Computed values

Within r²SCAN, a Zn atom (bonded to 4 O; 3.72 Å from the defect) at an O vacancy (charge 0; the missing O was bonded to 1 In, 1 Ga and 1 Zn; nearest metals Ga at 1.7 Å, Zn at 1.8 Å, In at 2.4 Å, Zn at 3.2 Å and In at 3.4 Å) in glassy InGaZnO4 (remark: not checked against measurements; a learned potential made the glass; with the core hole its sign may differ) is found to have a ΔEB(Zn 1s, initial state) with respect to the pristine-film Zn average of 0.03 eV and an initial-state Zn 1s core-level binding energy shift relative to the same atom in the defect-free structure of -0.04 eV.

A Zn atom (bonded to 4 O; 3.63 Å from the defect) at an O vacancy holding two H (charge 0; as two H on metals; the missing O was bonded to 2 Ga and 1 Zn; nearest metals Ga at 1.7 Å, Zn at 1.9 Å, Ga at 2.9 Å, Zn at 3.4 Å and Zn at 3.6 Å) in a-GaZnO (Ga:Zn = 1:5) was studied in r²SCAN (remark: not checked against measurements; a learned potential made the glass; includes a lasting rearrangement of the glass; with the core hole its sign may differ), where its ΔEB(Zn 1s, initial state) with respect to the pristine-film Zn average equals 0.29 eV and its initial-state Zn 1s core-level binding energy shift relative to the same atom in the defect-free structure equals -0.30 eV.